Computed values

TiSi2 (P6222), C40 structure, in tension along [0001], other stresses relaxed
functional: r2SCAN
volume strain ε_V in tension at ε = 1%: 0.8 %
volume strain ε_V in tension at ε = 2.5%: 2.0 %
volume strain ε_V in tension at ε = 5%: 4.1 %
volume strain ε_V in tension at ε = 7.5%: 6.3 %
volume strain ε_V in tension at ε = 10%: 8.5 %

hafnium nitride (Fm-3m), [111] tensile deformation with full transverse and shear relaxation
functional: r2SCAN
volume strain ε_V in tension at ε = 1%: 0.4 %
volume strain ε_V in tension at ε = 2.5%: 1.0 %
volume strain ε_V in tension at ε = 5%: 2.1 %
volume strain ε_V in tension at ε = 7.5%: 3.2 %
volume strain ε_V in tension at ε = 10%: 4.5 %
volume strain ε_V in tension at ε = 12.5%: 5.9 %

Cu3Sn (Pmmn), D0ₐ-type (b < c < a), uniaxial tensile stress along [001]
functional: r2SCAN
volume strain ε_V in tension at ε = 1%: 0.3 %
volume strain ε_V in tension at ε = 2.5%: 0.8 %
volume strain ε_V in tension at ε = 5%: 1.7 %
volume strain ε_V in tension at ε = 7.5%: 2.7 %
volume strain ε_V in tension at ε = 10%: 3.7 %
volume strain ε_V in tension at ε = 12.5%: 4.5 %

platinum cobalt oxide (R-3m), delafossite structure, in shear on (0001) along [0-110], other stresses relaxed
functional: r2SCAN
remark: run without spin, though a magnetic state lies lower at the highest stress
relative volume change at 1.4% shear strain: 0.0 %
relative volume change at 3.5% shear strain: 0.0 %
relative volume change at 7% shear strain: -0.1 %
relative volume change at 10.5% shear strain: -0.3 %
relative volume change at 14% shear strain: -0.5 %
relative volume change at 17.5% shear strain: -0.8 %